Simulation summary

Cs2TeO4 [I4/mmm] by DFT (r2SCAN) => ΔE_f -1.49 eV per atom
K2TiBr4I2 [C2/m], at 6 GPa by hybrid DFT (HSE06) => calculated E_g 2.00 eV
Cu₅Al₄ [I4/mmm, No. 139] by DFT (r2SCAN) => D(E) averaged from about 0.2 eV below to about 0.2 eV above E_F 0.300 states/eV per atom
Zn2ScPN4 [I-4] by DFT-PBEsol => minimum optical phonon frequency ω_min at the Γ point (imaginary modes negative) 161.4 cm^-1, ⟨ε_∞⟩ 6.163, n_∞ (orientational average) 2.482, birefringence (n_e − n_o) 0.030
Be₄CdTe₅ [P3m1, No. 156] by SevenNet-0 (machine-learned potential) => volume 25.0 Å³/atom
MgAgZn₂Se₄ [Ama2, No. 40] by hybrid DFT (HSE06) => D(E) averaged from about 0.4 eV below to about 0.4 eV above E_F 0.333 states/eV per atom
HfBi [P63/mmc] by PET-OMAD-S (machine-learned potential) => minimum optical phonon frequency ω_min at the Γ point (imaginary modes negative) 58.35 cm^-1
Pt₂NiAgCo₈ [P2/m, No. 10] by HISS => calculated E_g 0.00 eV
C₂H₃AuClN [P2₁/m, No. 11] by r²SCAN+D3(BJ) => unit-cell edge length a 3.947 Å, b-axis length 6.156 Å, c 9.054 Å, theoretical density 4.133 g cm⁻³, average distance from each atom to its closest neighbor 1.358 Å, conventional unit cell angle β 92.73 degrees
MgLa₂O₄ [Cmce, No. 64] by DFT (r2SCAN) => volume 13.7 Å³/atom
Zr₂MnIr₂ZnAl₂ [Fmm2, No. 42] by GAM => volume 15.6 Å³/atom
Cs₂NiRhS₄ [P2/c, No. 13], -1% uniaxial strain along [010] by hybrid DFT (HSE06) => maximum site-projected spin moment 1.246 μB, strain energy per atom 0.766 meV/atom, uniaxial stress (tension positive) -1.106 GPa
ordered Zr₀.₅Ti₀.₅WC₂ [C2/m, No. 12] by DFT (r2SCAN) => volume 10.9 Å³/atom
Cu₃Ag₃Sn₂In₂ [Pm, No. 6] by r²SCAN+SOC => volume 18.7 Å³/atom
Y₅ScGa₂O₂ [Amm2, No. 38], +4.5% shear strain between [010] and [100] by hybrid DFT (HSE06) => D(E) averaged from about 0.2 eV below to about 0.2 eV above E_F 0.535 states/eV per atom
NbMnNi₂ [I4/mmm, No. 139] by r²SCAN+rVV10 => D(E) averaged from about 0.2 eV below to about 0.2 eV above E_F 0.634 states/eV per atom, mean Fermi velocity ⟨v_F⟩ 3.955 10⁵ m/s, spin polarization around the Fermi energy -51.53 %, maximum site-projected spin moment 2.987 μB